{"formula": "clean (110) surface of tungsten", "case": "Si atom (bonded to C and 3 Cl) of intact adsorbed Si(nPr)Cl3, adsorbed at a surface density of 0.88 × 10¹⁴ per cm²", "xc": "r²SCAN+rVV10", "remark": "at best metastable, as a reacted form is lower", "Si–C bond length [Å]": 1.84, "shortest Si–Cl bond length [Å]": 2.04, "Si-Cl bond length (max) [Å]": 2.08, "vertical offset Δz from the highest non-H atom of the pre-adsorption surface [Å]": 3.7}
{"formula": "Al₃Ru₂", "sg": "I4/mmm", "case": "Oᵢ-V_Al associate, Al vacancy at Wyckoff 2a", "xc": "DFT (PBEsol)", "remark": "not checked against measurements; a lower pair with a displaced host atom isn't counted; only metastable, as the same atoms are lower as a pair", "relative formation energy of O (most stable site = 0) under extreme Ru-rich conditions, at which a native defect forms at no energy cost [eV]": 2.02, "relative formation energy of O (most stable site = 0) under extreme Al-rich conditions, at which a native defect forms at no energy cost [eV]": 5.01, "ΔE_f relative to the most stable O site (midpoint chemical potentials) [eV]": 3.20}
{"formula": "α-Al₂O₃ (0001) (hydroxylated, bridging OH: 15.3 nm⁻²)", "case": "Sb atom (in C4H12N2Sb; bonded to 2 N, and to O of the surface) of the adsorbed product of the step O-H* + Sb(NMe2)3 → O-Sb(NMe2)2* + HNMe2, adsorbed at a surface density of 0.73 × 10¹⁴ per cm²", "xc": "r²SCAN ΔSCF on r²SCAN+rVV10 geometries", "remark": "not checked against measurements; the product may have lower forms; less sure, as electrons probably drifted into a level that the hole pulls down", "core-level Sb 3d5/2 binding-energy shift (relative to Sb bonded to 3 N in gaseous Sb(NMe2)3) [eV]": -0.66, "final-state (screening) part of the Sb 3d5/2 shift (relative to Sb bonded to 3 N in gaseous Sb(NMe2)3) [eV]": -0.74}
{"formula": "an SnS-type monolayer of SiS", "case": "relaxed from a polar start", "xc": "DFT (PBEsol)", "remark": "not checked against measurements; another form is lower than the polar one", "calculated band gap [eV]": 1.17}
{"formula": "HF₂⁻-induced splitting of the Si–N bond of the water-solvated silicon nitride cluster Si(OH)₃-NH₂", "case": "4 extra explicit H2O, [etchant] = 1 M, associative pathway", "xc": "DLPNO-CCSD(T)/CBS//B3LYP-D4 plus ωB97M-V/SMD solvation", "remark": "this method missed its lab check; the change with temperature is unreliable; ωB97M-V's Si-N barriers are far below those from measured etch rates", "log₁₀(k_TST/s⁻¹) per bond (80 °C, [etchant] = 1 M)": 6.5}
{"formula": "amorphous multicomponent oxide with In, Ga and Zn cations in a mole ratio of 10:1:1", "case": "O atom (neighbours Ga at 1.85 Å (which has 4 O), In at 2.15 Å (6 O), In at 2.17 Å (5 O), In at 2.31 Å (6 O)), pristine, quenched model 5, 1 eV broadening, energies calibrated against the measured ZnO peak", "xc": "LAK with a full core hole on r²SCAN geometries", "remark": "not checked against measurements; a learned potential made the glass", "O K-edge absorption cross section at the 1st of 2 peaks [Mb]": 1.20, "oxygen K-edge photoabsorption cross section at peak 2 of 2 [Mb]": 0.69}
{"formula": "antipolar orthorhombic (Pbca) Hf0.5Zr0.5O2 with Si on 3.12% of the cation sites and uncompensated vacancies on 3.12% of the O sites", "case": "stress-free, one quasi-random Zr16Hf15SiO62 cell", "xc": "r²SCAN+rVV10", "remark": "an electronic state is unsure", "O effective coordination number": 3.3, "average bond length l_av of O [Å]": 2.119}
{"formula": "GaN", "sg": "F-43m", "case": "in shear on (111) along [1-10], other stresses relaxed", "xc": "r2SCAN meta-GGA", "τ_true at shear strain γ = 1.4% [GPa]": 1.15, "τ_true at shear strain γ = 3.5% [GPa]": 2.83, "τ_true at shear strain γ = 7% [GPa]": 5.52, "τ_true at shear strain γ = 10.5% [GPa]": 7.96, "τ_true at shear strain γ = 14% [GPa]": 10.1, "τ_true at shear strain γ = 17.5% [GPa]": 12.0}
{"formula": "amorphous oxide of Ga and Zn in the atomic ratio 1:1", "case": "Ga atom (neighbours O at 1.84, 1.89 and 1.90 Å; H at 1.55 Å; nearest metal Ga at 2.90 Å; 1.55 Å from the defect) at an O vacancy holding one H (charge +1; as H on metal; the missing O was bonded to 3 Ga; nearest metals Ga at 1.9 Å, Ga at 2.4 Å, Ga at 2.8 Å, Zn at 2.9 Å and Zn at 3.4 Å)", "xc": "r²SCAN ΔSCF", "remark": "not checked against measurements; a learned potential made the glass; without the cell's charged background, about 0.2 eV higher per unit of positive charge", "Ga 2p core-level shift (CLS) from the mean Ga binding energy in the pristine film [eV]": -0.18}
{"formula": "an As vacancy near the interface of pseudomorphic Al0.25Ga0.75As on GaAs(001)", "case": "2.1 Å into the Al0.25Ga0.75As from interface 1, at a site bonded to 1 Al + 3 Ga", "xc": "HSE06 hybrid DFT", "remark": "one site in one model; a metastable level; not converged with the cell's size; this method missed its lab check", "position of the vertical -1 → -2 level above the top of the valence band of GaAs [eV]": 1.62, "relaxation energy after the vertical transition from charge -1 to -2 [eV]": 0.47, "position of the vertical -2 → -1 level above the top of the valence band of GaAs [eV]": 0.72, "relaxation energy after the vertical transition from charge -2 to -1 [eV]": 0.43, "total mass-weighted displacement, -1/-2 [amu^½ Å]": 6.0}
{"formula": "gas-phase proton-transfer reaction Si(OCH₃)₄ + CH₃CH₂OH → Si(OCH₂CH₃)(OCH₃)₃ + CH₃OH", "xc": "transition-state theory with Eckart tunneling on ωB97M-V//ωB97X-D3(BJ)", "remark": "this method missed its lab check on rates", "log10 of the bimolecular rate constant in cm³/(molecule·s) at 100 °C (high-pressure limit)": -27.6, "log10 of the bimolecular rate constant in cm³/(molecule·s) at 200 °C (high-pressure limit)": -25.1, "log10 of the bimolecular rate constant in cm³/(molecule·s) at 300 °C (high-pressure limit)": -23.4, "log10 of the bimolecular rate constant in cm³/(molecule·s) at 400 °C (high-pressure limit)": -22.2}
{"formula": "the aqueous cleavage of the Ge-O bond of Ge(SiH3)3-OH (a cluster model of SiGe) by HCl", "case": "3 further explicit waters, etchant at 1 mol/L, its parts already together, associative path", "xc": "r²SCAN-D4/SMD//B3LYP-D4", "remark": "this method missed its lab check; the change with temperature is unreliable", "log₁₀(k_TST/s⁻¹) per bond (80 °C, [preassociated etchant] = 1 M)": 6.7}
{"formula": "TaC (tantalum carbide)", "sg": "Fm-3m", "case": "solute In atoms, chemical potentials bounded by the elemental phases or spontaneous vacancy formation, competing compounds not considered", "xc": "optB86b-vdW on r²SCAN geometries", "remark": "the same calculation in r2SCAN missed its lab check", "activation energy for C-vacancy-mediated diffusion at equilibrium under Ta-rich conditions, referenced to the most stable site [eV]": 6.11, "activation energy for C-vacancy-mediated diffusion at equilibrium under C-rich conditions, referenced to the most stable site [eV]": 7.90}
{"formula": "initially bare Al(110), then modified (added Cl: 4.4 per nm²)", "case": "recoil ejection of Cl from the surface, kick along the outward normal to the Cl atom, which has 1 Cl-Al bond to the surface and is outermost, 0.90 nm² cell at 0 K, one trajectory after a recoil of 4.973 eV", "xc": "r²SCAN molecular dynamics", "kinetic energy of Cl along the surface normal at t = 10.17 fs [eV]": 4.17, "kinetic energy of Cl along the surface normal at t = 22.26 fs [eV]": 3.06, "kinetic energy of Cl along the surface normal at t = 36.47 fs [eV]": 2.17, "kinetic energy of Cl along the surface normal at t = 50.37 fs [eV]": 1.61, "kinetic energy of Cl along the surface normal at t = 70.02 fs [eV]": 1.13, "kinetic energy of Cl along the surface normal at t = 92.87 fs [eV]": 0.85}
{"formula": "α-cristobalite SiO2(101) with 4.9 single silanols per nm²", "case": "reaction O-H* + InEt3 → O-InEt2* + C2H6 (first ligand exchange), 1.63 nm² cell", "xc": "r²SCAN+rVV10", "remark": "not checked against measurements", "adsorption energy E_ads of the reactant (negative = exothermic) [eV]": -1.04, "energy of reaction ΔE_r (reactants and products both separated) [eV]": -2.12, "reaction energy ΔE_r before product desorption, referenced to the separated reactants [eV]": -2.41, "gaseous product desorption energy [eV]": 0.29}
{"formula": "amorphous oxide of In and Ga in the atomic ratio 1:5", "case": "Ga atom (bonded to 4 O; 3.46 Å from the defect) at interstitial H (charge +1; as a hydroxyl; nearest metals Ga at 2.4 Å, Ga at 2.5 Å, Ga at 2.6 Å, Ga at 3.0 Å and Ga at 3.4 Å)", "xc": "HSE06 on r²SCAN geometries", "remark": "such values missed their lab check; a learned potential made the glass", "C_Q(⁷¹Ga) [MHz]": 15.4}